According to DFT-LDA, monoclinic AuCl3 (gold trichloride) [P21/c, #14] (under biaxial strain of +0.5% in the (001) plane) has an electron effective mass of 2.41 m0.
According to r2SCAN meta-GGA, monoclinic Li4 O1 S5 Sn2 [Cm, #8] has an electron effective mass of 0.35 m0.